First-principles data

Calculations on In substituting for Ge in SnGe4SiN8 (I-4) (1 in 8) with r2SCAN yield a lattice constant a of 6.951 Å, a lattice constant c of 6.931 Å, a mean distance from the doped site to its 4 nearest neighbours of 2.103 Å and a change in volume per atom of 3.175 %.

Calculations on Ta substituting for Mo in Ti2WMoTe8 (Pmm2) (1 in 4) with rVV10 yield a lattice constant a of 3.680 Å, a lattice constant b of 13.89 Å, a lattice constant c of 6.452 Å, a mean distance from the doped site to its 6 nearest neighbours of 2.824 Å and a change in volume per atom of 0.540 %.

Calculations on a Bi_{Se} center in USiSe (I4/mmm) (x_Bi = 10%) with PBEsol yield a lattice constant a of 3.883 Å, a lattice constant c of 15.89 Å, a mean distance from the doped site to its 5 nearest neighbours of 2.988 Å and a change in volume per atom of 1.732 %.

With r2SCAN, we obtain for a Zn_{Ga} center in ordered In0.5Ga0.25Al0.25Sb (P-4m2) (substitution level 1/4) a lattice constant a of 4.469 Å, a lattice constant c of 25.61 Å, a mean distance from the doped site to its 4 nearest neighbours of 2.658 Å and a change in volume per atom of -0.303 %.

With r2SCAN, we obtain for a W_{Ti} center (13-fold site) in ordered Zr0.5Ti1.5Ru (P4/mmm) (substitution level 1/12) a lattice constant a of 3.089 Å, a lattice constant c of 10.14 Å, a mean distance from the doped site to its 13 nearest neighbours of 2.917 Å and a change in volume per atom of -0.147 %.

With PBEsol, we obtain for Sn substituting for Ga in CoGaB2O6 (R-3) (1 in 4) (remark: doubtful: the cells may be in different spin or electronic states, so their differences needn't come from the stated change) a lattice constant a of 4.621 Å, a lattice constant c of 14.37 Å and a change in volume per atom of 8.341 %.

With r2SCAN, we obtain for V5CAs3 (P6_3/mcm) a lattice constant a of 7.103 Å and a lattice constant c of 5.231 Å.

Calculations on a Zr_{Sc} center in ScIrSn intermetallic (P4/nmm) (substitution level 1/8) with r2SCAN yield a lattice constant a of 4.245 Å, a lattice constant c of 6.676 Å, a mean distance from the doped site to its 9 nearest neighbours of 2.932 Å and a change in volume per atom of -0.210 %.